{"compound": "Sr3CaPtO6", "space_group": "R-3c", "system": "at T = 600 K", "method": "r²SCAN", "median free path ℓ of the phonons that carry heat [nm]": 11, "median vg of heat-carrying phonons [km s⁻¹]": 2.9, "median relaxation time τ of the heat carriers [ps]": 3.4}